## indium monosulfide (InS) in C2/m
GW (G₀W₀@PBE) results
calculated band gap: 1.31 eV
lab value: InS (orthorhombic, Pnnm): band gap 1.9 eV

## AsGaSe$_{2}$Te in R3m, on the lattice of SbGaSe2Te
PBEsol results
calculated band gap: 0.23 eV